Simulation summary

Q: What does LAK on r2SCAN geometries give for a Ga atom (bonded to 4 O; 3.42 Å from the defect) at an O vacancy holding one H (charge -1; as H on metal; the missing O was bonded to 1 In and 3 Zn; nearest metals In at 1.4 Å, Zn at 2.2 Å, Zn at 2.4 Å, Zn at 3.0 Å and In at 3.2 Å) in glassy InGaZnO4 (remark: such values missed their lab check; a learned potential made the glass; metals trap two of the electrons, and in HSE06 such forms are almost never as stable as charge +1; includes a lasting rearrangement of the glass)?
A: The quadrupole coupling C_Q of ⁷¹Ga is 9.5 MHz.